Simulation summary

Within revPBE+D3(BJ), Rb5NaSe3 (P-62m, no. 189) is found to have a mean electron effective mass of 0.29 electron masses.
HgNBr (P21/c, no. 14) (P = 4 GPa) was studied in GLLB-SC, where its mean electron effective mass equals 0.29 electron masses.
A nanosheet of GeCrTe3 (in-plane εxx = εyy = +2.4%) was studied in DFT (LDA), where its mean electron effective mass equals 0.69 electron masses.
Within PW91, In2Au2O3S3 (C2, no. 5) is found to have a mean electron effective mass of 0.57 electron masses.
Within GLLB-SC, GaAlBN3 (P3m1, no. 156) (P = 1.5 GPa) is found to have a mean electron effective mass of 0.36 electron masses.
Within DFT (LDA), GeSiN2O (Cc) is found to have a mean electron effective mass of 0.47 electron masses.
GaYP2 (P3m1, no. 156) was studied in DFT-PBE, where its mean electron effective mass equals 0.10 electron masses.
H2O (P42nm, no. 102) (+3.6% strain along [001], no Poisson relaxation) was studied in r²SCAN+D3(BJ), where its mean electron effective mass equals 0.45 electron masses.
Within DFT-PBEsol, SrGa2As2 (P21/c, no. 14) (under biaxial strain of -1% in the (001) plane) is found to have a mean electron effective mass of 0.30 electron masses.
Within GLLB-SC, HfZrO4 (I41/a) is found to have a mean electron effective mass of 1.16 electron masses.
Within DFT-PBE, LaYAlGaO6 (R3, no. 146) (under biaxial strain of +1.5% in the (0001) plane) is found to have a mean electron effective mass of 0.54 electron masses.
Within optB88-vdW, BaPb2Sn3O9 (P4/mmm) (remark: doubtful: the gap is so narrow that the bands may be inverted) is found to have a mean electron effective mass of 0.16 electron masses.
Within PBEsol+U, LaBiSc2O6 (R32, no. 155) is found to have a mean electron effective mass of 0.49 electron masses.
GeSi3O8 (C2) (+2% biaxial strain in the (001) plane, other dimensions held) was studied in LAK, where its mean electron effective mass equals 0.54 electron masses.
Si2CGe (I-42d, no. 122) (under biaxial strain of -1% in the (001) plane) was studied in GFN1-xTB (tight binding), where its mean electron effective mass equals 0.33 electron masses.
LaYAl2O6 (R32, no. 155) (under biaxial strain of -2% in the (10-10) plane) was studied in DFT-PBEsol (remark: doubtful: the cells may differ in a second way, such as a distortion that only some of them made, so their differences needn't come from the stated change), where its mean electron effective mass equals 0.91 electron masses.
Ta2O5 (Pbam) (+3.38% shear strain between [010] and [100]) was studied in DFT-PBEsol, where its mean electron effective mass equals 0.70 electron masses.
Li4TiO4 (Cmcm, no. 63) (uniaxial strain ∥ [001]: +0.5%) was studied in DFT (LDA) (remark: doubtful: the k-points may have missed a band edge, or a crossing of bands), where its mean electron effective mass equals 4.20 electron masses.
Within DFT-PBEsol, maricite NaMnPO4 (Pnma, no. 62) (under biaxial strain of -1.5% in the (100) plane) (remark: not the ground state) is found to have a mean electron effective mass of 1.23 electron masses.
Within GLLB-SC, ZnSiO3 (C2/m, no. 12) (uniaxial strain ∥ [010]: -2.25%) is found to have a mean electron effective mass of 0.39 electron masses.
Within DFT-PBE, ScAlO3 (R32) (+2.4% uniaxial strain along [0001]) is found to have a mean electron effective mass of 1.76 electron masses.
NaBiHf2O6 (I-42m, no. 121) was studied in DFT-PBE, where its mean electron effective mass equals 0.47 electron masses.
Within DFT (LDA), Cd2SnGeO6 (R3, no. 146) is found to have a mean electron effective mass of 0.16 electron masses.
Y2InGaO6 (P-6m2, no. 187) (+2% strain along [1-100], no Poisson relaxation) was studied in DFT-PBEsol, where its mean electron effective mass equals 0.37 electron masses.